Simulation summary

bare NiAl(110), ordered monolayer of the carboxylic acid C9H18O2 (R-COOH → RCOO* + ½ H2, R = octyl), 4.33 molecules per nm², 1 per cell | optB88-vdW on rev-vdW-DF2 geometries (remark: not checked against measurements) | monolayer formation energy per molecule from the uncoated substrate and the vapor (negative values favorable) -2.55 eV
adsorbate-free Cu(110) surface, ordered monolayer of the carboxylic acid C5H10O2 (R-COOH → RCOO* + ½ H2, R = butyl), grafting density 4.46 molecules/nm², 2 per simulation cell | optB88-vdW on rev-vdW-DF2 geometries (remark: not checked against measurements; a thicker slab binds a little more weakly) | monolayer formation energy per molecule from the uncoated substrate and the vapor (negative values favorable) -1.65 eV
pristine (001) facet of monoclinic-phase WO3, ordered monolayer of the carboxylic acid C12H22O2 (R-COOH → RCOO* + H*, R = undec-10-enyl, H* on a surface anion), grafting density 1.84 molecules/nm², 1 per simulation cell | optB88-vdW on rev-vdW-DF2 geometries (remark: not checked against measurements; protons moved, so the layer isn't quite the equation's product) | monolayer formation energy per molecule from the uncoated substrate and the vapor (negative values favorable) -2.41 eV
bare (10-10) surface of AlN, ordered monolayer of the phosphonic acid C7H9O3P (R-PO(OH)2 → RPO3H* + H*, R = benzyl, H* on a surface anion), grafting density 2.59 molecules/nm², 2 per simulation cell | r2SCAN+rVV10 on rev-vdW-DF2 geometries (remark: not checked against measurements; protons moved, so the layer isn't quite the equation's product) | monolayer formation energy per molecule from the uncoated substrate and the vapor (negative values favorable) -7.48 eV
bare tetragonal SrTiO3(001), SrO-ended, ordered monolayer of the phosphonic acid C12H27O3P (R-PO(OH)2 → RPO3H* + H*, R = dodecyl, H* on a surface anion), grafting density 2.2 molecules/nm², 2 per simulation cell | optB88-vdW on rev-vdW-DF2 geometries (remark: not checked against measurements; protons moved, so the layer isn't quite the equation's product; includes a rearrangement of the surface) | monolayer formation energy per molecule from the uncoated substrate and the vapor (negative values favorable) -4.71 eV
adsorbate-free Al(111) surface, ordered monolayer of the carboxylic acid C11H5F17O2 (R-COOH → RCOO* + ½ H2, R = 1H,1H,2H,2H-perfluorodecyl), grafting density 3.63 molecules/nm², 1 per simulation cell | r2SCAN+rVV10 on rev-vdW-DF2 geometries (remark: not checked against measurements; a thicker slab binds a little more weakly) | monolayer formation energy per molecule from the uncoated substrate and the vapor (negative values favorable) -2.66 eV
bare rutile SnO2(110), ordered monolayer of the carboxylic acid C19H38O2 (R-COOH → RCOO* + H*, R = octadecyl, H* on a surface anion), 4.66 molecules per nm², 2 per cell | BEEF-vdW on rev-vdW-DF2 geometries (remark: not checked against measurements; sensitive to the slab's thickness; not every molecule is bonded to the surface; protons moved, so the layer isn't quite the equation's product) | monolayer formation energy per molecule from the uncoated substrate and the vapor (negative values favorable) -2.61 eV
pristine anatase TiO2(101), ordered monolayer of the phosphonic acid C11H26NO3P (R-PO(OH)2 → RPO3H* + H*, R = 11-aminoundecyl, H* on a surface anion), grafting density 5.17 molecules/nm², 2 per simulation cell | r2SCAN+rVV10 on rev-vdW-DF2 geometries (remark: not checked against measurements; protons moved, so the layer isn't quite the equation's product) | monolayer formation energy per molecule from the uncoated substrate and the vapor (negative values favorable) -3.07 eV
bare (10-10) surface of GaN, ordered monolayer of the sulfonic acid C6H6O3S (R-SO3H → RSO3* + H*, R = phenyl, H* on a surface anion), grafting density 3.04 molecules/nm², 1 per simulation cell | rev-vdW-DF2 (remark: not checked against measurements) | monolayer formation energy per molecule from the uncoated substrate and the vapor (negative values favorable) -3.98 eV | reaction energy per unit area relative to the uncoated surface and gas-phase molecules (negative = favorable) -12.1 eV/nm²
bare (110) surface of RuAl, ordered monolayer of the alcohol C18H38O (R-OH → RO* + ½ H2, R = octadecyl), grafting density 3.19 molecules/nm², 2 per simulation cell | optB88-vdW on rev-vdW-DF2 geometries (remark: not checked against measurements; r2SCAN+rVV10's magnetism here may be an artefact) | monolayer formation energy per molecule from the uncoated substrate and the vapor (negative values favorable) -3.12 eV
bare wurtzite ZnO(10-10), ordered monolayer of the amine C4H11N (R-NH2 → RNH2*, R = butyl), 4.47 molecules per nm², 3 per cell | r2SCAN+rVV10 on rev-vdW-DF2 geometries (remark: not checked against measurements) | monolayer formation energy per molecule from the uncoated substrate and the vapor (negative values favorable) -1.66 eV
adsorbate-free Ta(110) surface, ordered monolayer of the thiol C6HF5S (R-SH → RS* + ½ H2, R = pentafluorophenyl), grafting density 3.26 molecules/nm², 2 per simulation cell | BEEF-vdW on rev-vdW-DF2 geometries (remark: not checked against measurements; a ring has leant over, and binds through its carbons) | monolayer formation energy per molecule from the uncoated substrate and the vapor (negative values favorable) -2.62 eV
pristine (001) facet of monoclinic-phase HfO2, ordered monolayer of the phosphonic acid C7H9O3P (R-PO(OH)2 → RPO3H* + H*, R = benzyl, H* on a surface anion), grafting density 2.53 molecules/nm², 2 per simulation cell | rev-vdW-DF2 (remark: not checked against measurements; the surface may rebuild to a lower form; protons moved, so the layer isn't quite the equation's product; includes a rearrangement of the surface) | monolayer formation energy per molecule from the uncoated substrate and the vapor (negative values favorable) -4.18 eV | reaction energy per unit area relative to the uncoated surface and gas-phase molecules (negative = favorable) -10.6 eV/nm²
adsorbate-free Ni(111) surface, ordered monolayer of the sulfonic acid C8H18O3S (R-SO3H → RSO3* + ½ H2, R = octyl), grafting density 4.81 molecules/nm², 1 per simulation cell | optB88-vdW on rev-vdW-DF2 geometries (remark: not checked against measurements) | monolayer formation energy per molecule from the uncoated substrate and the vapor (negative values favorable) -2.09 eV
bare MgO(100), ordered monolayer of the sulfonic acid C12H26O3S (R-SO3H → RSO3* + H*, R = dodecyl, H* on a surface anion), 3.79 molecules per nm², 1 per cell | r2SCAN+rVV10 on rev-vdW-DF2 geometries (remark: not checked against measurements) | monolayer formation energy per molecule from the uncoated substrate and the vapor (negative values favorable) -2.93 eV
unpassivated (010) face of β-Ga2O3, ordered monolayer of the phosphonic acid C12H27O3P (R-PO(OH)2 → RPO3H* + H*, R = dodecyl, H* on a surface anion), grafting density 1.46 molecules/nm², 1 per simulation cell | optB88-vdW on rev-vdW-DF2 geometries (remark: not checked against measurements; the uncoated surface has a lower, rebuilt form; protons moved, so the layer isn't quite the equation's product) | monolayer formation energy per molecule from the uncoated substrate and the vapor (negative values favorable) -5.53 eV
bare Pt(111), ordered monolayer of the amine C6H7N (R-NH2 → RNH2*, R = phenyl), 5 molecules per nm², 2 per cell | rev-vdW-DF2 (remark: not checked against measurements; not every molecule is bonded to the surface) | monolayer formation energy per molecule from the uncoated substrate and the vapor (negative values favorable) -1.05 eV | reaction energy per unit area relative to the uncoated surface and gas-phase molecules (negative = favorable) -5.2 eV/nm²
adsorbate-free Co(0001) surface, ordered monolayer of the thiol C12H26S (R-SH → RS* + ½ H2, R = dodecyl), grafting density 4.76 molecules/nm², 1 per simulation cell | optB88-vdW on rev-vdW-DF2 geometries (remark: not checked against measurements) | monolayer formation energy per molecule from the uncoated substrate and the vapor (negative values favorable) -2.99 eV
4H-SiC(0001), with one OH on each top Si atom, ordered monolayer of the silanetriol C12H12O3Si (O-H* + R-Si(OH)3 → O-Si(OH)2R* + H2O, R = biphenyl-4-yl), grafting density 4.07 molecules/nm², 2 per simulation cell | BEEF-vdW on rev-vdW-DF2 geometries (remark: not checked against measurements; on the hexagonally stacked one of this polytype's two terraces; the silanes aren't cross-linked) | monolayer formation energy per molecule from the uncoated substrate and the vapor (negative values favorable) -0.01 eV
bare Re(0001), ordered monolayer of the thiol C10H5F17S (R-SH → RS* + ½ H2, R = 1H,1H,2H,2H-perfluorodecyl), 2.54 molecules per nm², 1 per cell | rev-vdW-DF2 (remark: not checked against measurements) | monolayer formation energy per molecule from the uncoated substrate and the vapor (negative values favorable) -2.63 eV | reaction energy per unit area relative to the uncoated surface and gas-phase molecules (negative = favorable) -6.7 eV/nm² | work function of the bare surface 5.28 eV
adsorbate-free Ag(111) surface, ordered monolayer of the thiol C11H25NS (R-SH → RS* + ½ H2, R = 11-aminoundecyl), grafting density 3.97 molecules/nm², 2 per simulation cell | r2SCAN+rVV10 on rev-vdW-DF2 geometries (remark: not checked against measurements; without the metal adatoms that real thiolates bind) | monolayer formation energy per molecule from the uncoated substrate and the vapor (negative values favorable) -1.85 eV
bare Au(111), ordered monolayer of the phosphonic acid C4H11O3P (R-PO(OH)2 → RPO3* + H2, R = butyl), 3.43 molecules per nm², 1 per cell | r2SCAN+rVV10 on rev-vdW-DF2 geometries (remark: not checked against measurements; without the herringbone reconstruction) | monolayer formation energy per molecule from the uncoated substrate and the vapor (negative values favorable) 0.80 eV | work function of the bare surface 5.26 eV
adsorbate-free Ru(0001) surface, ordered monolayer of the carboxylic acid C8H8O2 (R-COOH → RCOO* + ½ H2, R = benzyl), grafting density 3.17 molecules/nm², 1 per simulation cell | r2SCAN+rVV10 on rev-vdW-DF2 geometries (remark: not checked against measurements) | monolayer formation energy per molecule from the uncoated substrate and the vapor (negative values favorable) -2.05 eV | work function of the bare surface 5.17 eV
diamond(111):H at full coverage (one H per topmost C atom), ordered monolayer of the alkene C8H8 (C-H* + R-CH=CH2 → C-CH2CH2R*, R = phenyl), grafting density 3.65 molecules/nm², 1 per simulation cell | r2SCAN+rVV10 on rev-vdW-DF2 geometries (remark: not checked against measurements) | monolayer formation energy per molecule from the uncoated substrate and the vapor (negative values favorable) -0.59 eV
bare WC(0001), ending in W, ordered monolayer of the phosphonic acid C6H7O3P (R-PO(OH)2 → RPO3H* + ½ H2, R = phenyl), grafting density 4.55 molecules/nm², 2 per simulation cell | BEEF-vdW on rev-vdW-DF2 geometries (remark: not checked against measurements) | monolayer formation energy per molecule from the uncoated substrate and the vapor (negative values favorable) -2.69 eV | work function of the bare surface 5.11 eV
bare TiN(100), ordered monolayer of the sulfonic acid C6H6O3S (R-SO3H → RSO3* + ½ H2, R = phenyl), 3.74 molecules per nm², 1 per cell | optB88-vdW on rev-vdW-DF2 geometries (remark: not checked against measurements) | monolayer formation energy per molecule from the uncoated substrate and the vapor (negative values favorable) -3.17 eV
adsorbate-free Nb(110) surface, ordered monolayer of the carboxylic acid C9H18O2 (R-COOH → RCOO* + ½ H2, R = octyl), grafting density 4.34 molecules/nm², 1 per simulation cell | BEEF-vdW on rev-vdW-DF2 geometries (remark: not checked against measurements; a carboxylate has bent over, and binds through its carbon too) | monolayer formation energy per molecule from the uncoated substrate and the vapor (negative values favorable) -3.12 eV
adsorbate-free Mo(110) surface, ordered monolayer of the sulfonic acid C6H6O3S (R-SO3H → RSO3* + ½ H2, R = phenyl), grafting density 4.09 molecules/nm², 2 per simulation cell | rev-vdW-DF2 (remark: not checked against measurements) | monolayer formation energy per molecule from the uncoated substrate and the vapor (negative values favorable) -2.86 eV | reaction energy per unit area relative to the uncoated surface and gas-phase molecules (negative = favorable) -11.7 eV/nm² | work function of the bare surface 4.85 eV
bare CoSi2(111), ending in a Si-Co-Si trilayer, ordered monolayer of the amine C12H27N (R-NH2 → RNH2*, R = dodecyl), grafting density 4.1 molecules/nm², 2 per simulation cell | BEEF-vdW on rev-vdW-DF2 geometries (remark: not checked against measurements; not every molecule is bonded to the surface) | monolayer formation energy per molecule from the uncoated substrate and the vapor (negative values favorable) -1.34 eV